DFT results

Q: What does HSE06-D3(BJ)//r²SCAN+rVV10 give for the reaction Hf(NH2)3* + F* + NH3(g) → Hf(NH2)4* + HF(g) at a top Hf atom (originally bonded to 6 F; already out on the surface, 6.3 Å from its lattice site) on fluorinated monoclinic HfO2(-111) surface at a F coverage of 18.3 nm⁻² (1.31 nm² supercell with the surface rebuilt) (remark: not checked against measurements; the surface has many rebuilt forms, and lower ones may exist; the surface is metastable, as it has a lower form)?
A: The energy change on ligand uptake is 0.91 eV.

Q: What does ωB97M-V//r²SCAN+rVV10 give for the reaction Zr* + F* + NH3(g) → Zr(NH2)* + HF(g) at the added Zr atom (originally bonded to 6 F) on β-ZrF4(100) with one added ZrF4 unit (1.54 nm² slab cell) (remark: not checked against measurements)?
A: The energy change on ligand uptake is 0.73 eV.

Task: estimate the rev-vdW-DF2//r²SCAN+rVV10 result for the reaction Al* + F* + Hacac(g) → Al(acac)* + HF(g) at a top Al atom (originally bonded to 6 F) on (01-12) surface of α-AlF3 at its hexacoordinate site (1.92 nm² slab cell) (remark: not checked against measurements).
Answer: energy change on ligand uptake -1.05 eV

Task: estimate the RPBE//r²SCAN+rVV10 result for the reaction Mn* + Cl* + CH3COOH(g) → Mn(CH3COO)* + HCl(g) at a top Mn atom (originally bonded to 5 Cl) on MnCl2(10-14) (1.58 nm² cell) (remark: not checked against measurements).
Answer: energy change on ligand uptake 0.58 eV